ZnHg3Mg2S6 [#156], at 0.5 GPa / DFT-PBEsol / effective mass of electrons 0.09 m0
K2Sb2SSe3 [#1], at 2 GPa / hybrid DFT (HSE06) / effective mass of electrons 0.35 m0
CuAgSbO3 [Pc], at 5 GPa / r2SCAN+D3(BJ) / effective mass of electrons 1.78 m0
TiAgLaO4 [#129], at 12 GPa / DFT (r2SCAN) / effective mass of electrons 0.83 m0
BAl4P4As [#82] / DFT-PBEsol / effective mass of electrons 0.32 m0
Pb4CdSnS6 [P2/m] / hybrid DFT (HSE06) (remark: doubtful) / effective mass of electrons 0.15 m0
C6H16Al2Cl4N2 [P-1], at 0.5 GPa / GLLB-SC / effective mass of electrons 1.00 m0
Sn2HfSSe5 [P3m1] / optB86b-vdW / effective mass of electrons 0.40 m0
Al2CuAgS4 [#121] / LAK / effective mass of electrons 0.28 m0
AlZnAgSe3 [#9] / DFT (r2SCAN) / effective mass of electrons 0.15 m0
LiNCO [#160] / mBJ / effective mass of electrons 0.72 m0
SnC2N2Se2 [P-1] / rev-vdW-DF2 / effective mass of electrons 1.18 m0
P [#166] / DFT (LDA) / effective mass of electrons 0.30 m0; vs lab value: P (black phosphorus, Cmce): electron mass = 0.362 m_e (single crystal, cyclotron mass, field perpendicular to ab plane, 1.3-3.2 meV, cyclotron resonance)
GaSe2 [#1] / SCAN / effective mass of electrons 0.24 m0
BeCd7S6Se2 [#156] / DFT-PBEsol / effective mass of electrons 0.12 m0
C8H6S2 [P21/c] / HSE06+D3 / effective mass of electrons 2.62 m0
SnHf4S9Se [#156] / SCAN / effective mass of electrons 0.56 m0
C22H12S4 [#2], at 4 GPa / HSE06+D3 / effective mass of electrons 2.54 m0
Sn2LaKO6 [#121], -1% biaxial strain in the (001) plane / DFT (r2SCAN) / effective mass of electrons 0.34 m0
Cu2Mg2Ba3As4 [#164], +2% uniaxial strain along [11-20] / DFT-PBEsol (remark: doubtful: the gap is so narrow that the bands may be inverted) / effective mass of electrons 0.58 m0
NaLiZnTe2 [P3m1], +3% biaxial strain in the (0001) plane, other dimensions held / mTASK / effective mass of electrons 0.20 m0
MgY2HfO6 [R-3] / DFT (r2SCAN) / effective mass of electrons 0.71 m0
Ca3La3As2PS3 [Cm], on the lattice of Ca3Y3As2PS3 / DFT (r2SCAN) (remark: doubtful) / effective mass of electrons 0.30 m0
C6HCl2N3O6 [#5], at 1.5 GPa / r2SCAN+D3(BJ) (remark: doubtful) / effective mass of electrons 4.63 m0
SnSi5 [#21] / DFT-PBEsol (remark: doubtful: the gap is so narrow that the bands may be inverted) / effective mass of electrons 0.28 m0
Y3Lu3Ta2O14 [C2], +3.6% shear strain between [010] and [001] / DFT (r2SCAN) / effective mass of electrons 1.16 m0
NbRb3O4 [#121], +1.5% biaxial strain in the (100) plane / vdW-DF-C09 / effective mass of electrons 0.56 m0
MgCdBeSnS4 [I-4] / DFT (r2SCAN) / effective mass of electrons 0.49 m0
Zn4RhY [#216] / WC / effective mass of electrons 0.83 m0
rock-salt CaO [Fm-3m] / hybrid DFT (HSE06) / effective mass of electrons 0.55 m0; vs lab value: CaO (phase not stated): electron mass = 0.5 m_e (700 K, Hall mobility)
As4S3Te3, two-dimensional structure, +1.5% biaxial strain in its plane / DFT-PBEsol / effective mass of electrons 0.11 m0
Al3Ga4As7 [#1] / DFT-PBEsol / effective mass of electrons 0.06 m0